First-principles data

Within r2SCAN with semicore states, an O atom (bonded to 2 In and 1 Ga at 1.86 to 2.14 Å) in a-InGaZnO$_4$ (low density, 5.53 g/cc) (quenched sample no. 6, free of defects) (remark: such values missed their lab check; a learned potential made the glass) is found to have a ¹⁷O C_Q of 4.79 MHz.

Within HSE06 on r2SCAN geometries, an O atom (bonded to 4 Zn; 3.38 Å from the defect) at interstitial H (charge +1; as a hydroxyl; nearest metals Ga at 2.3 Å, Zn at 2.6 Å, Ga at 2.7 Å, Zn at 2.9 Å and Zn at 3.1 Å) in Ga-Zn-O in the amorphous phase (Ga:Zn at. ratio 1:5) (remark: such values missed their lab check; a learned potential made the glass) is found to have a ¹⁷O C_Q of -1.58 MHz.

An O atom (bonded to 3 In and 1 Ga; 3.31 Å from the defect) at an O vacancy (charge 0; the missing O was bonded to 1 In and 2 Ga; nearest metals Ga at 1.6 Å, Ga at 1.6 Å, In at 2.7 Å, Ga at 3.2 Å and Zn at 3.3 Å) in amorphous In-Ga-Zn oxide (In:Ga:Zn = 2:1:2) was studied in r2SCAN meta-GGA (remark: such values missed their lab check; a learned potential made the glass), where its ¹⁷O C_Q equals -3.49 MHz and its electric-field-gradient (EFG) asymmetry η equals 0.63.

An O atom (neighbours Ga at 1.85 Å (which has 4 O), Ga at 1.87 Å (4 O), Ga at 2.03 Å (4 O); 2.97 Å from the defect) at an O vacancy (charge +2; the missing O was bonded to 3 Ga and 1 Zn; nearest metals Ga at 1.9 Å, Zn at 2.4 Å, Ga at 2.4 Å, Ga at 2.5 Å and Ga at 3.2 Å) in Ga-Zn-O in the amorphous phase (Ga:Zn at. ratio 5:1) was studied in r2SCAN meta-GGA (remark: such values missed their lab check; a learned potential made the glass), where its ¹⁷O C_Q equals 5.66 MHz and its electric-field-gradient (EFG) asymmetry η equals 0.05.

An O atom (bonded to 3 In; 3.05 Å from the defect) at an O vacancy holding two H (charge 0; as two H on metals; the missing O was bonded to 1 In and 2 Ga; nearest metals Ga at 1.9 Å, Ga at 2.0 Å, In at 2.2 Å, In at 3.5 Å and Ga at 3.7 Å) in In-Ga-O in the amorphous phase (In:Ga at. ratio 1:1) was studied in HSE06 on r2SCAN geometries (remark: such values missed their lab check; a learned potential made the glass), where its ¹⁷O C_Q equals 4.79 MHz.

An O atom (bonded to 1 In, 1 Ga and 1 Zn; 3.61 Å from the defect) at an O vacancy holding two H (charge +2; as one H on metal and a hydroxyl; the missing O was bonded to 1 In and 3 Zn; nearest metals Zn at 1.7 Å, Zn at 2.2 Å, Zn at 2.2 Å, In at 2.5 Å and Zn at 3.0 Å) in amorphous In-Ga-Zn oxide (In:Ga:Zn = 2:1:3) was studied in HSE06 on r2SCAN geometries (remark: such values missed their lab check; a learned potential made the glass), where its ¹⁷O C_Q equals 4.35 MHz.

Within HSE06 on r2SCAN geometries, an O atom (bonded to 2 Ga and 2 Zn; to 2 Ga and 1 Zn without the defect; 3.58 Å from the defect) at an O vacancy (charge +2; the missing O was bonded to 1 Ga and 3 Zn; nearest metals Zn at 2.2 Å, Zn at 2.4 Å, Ga at 2.4 Å, Zn at 2.6 Å and Ga at 3.1 Å) in a-InGaZnO (In:Ga:Zn = 1:1:4) (remark: such values missed their lab check; a learned potential made the glass) is found to have a ¹⁷O C_Q of 4.09 MHz.

Within LAK on r2SCAN geometries, an O atom (bonded to 2 Ga and 1 Zn; 3.73 Å from the defect) at an O vacancy (charge +2; the missing O was bonded to 2 Ga and 1 Zn; nearest metals Zn at 2.2 Å, Ga at 2.3 Å, Ga at 2.6 Å, Zn at 3.3 Å and Zn at 3.5 Å) in amorphous In-Ga-Zn oxide (In:Ga:Zn = 1:2:1) (remark: such values missed their lab check; a learned potential made the glass) is found to have a ¹⁷O C_Q of 5.66 MHz.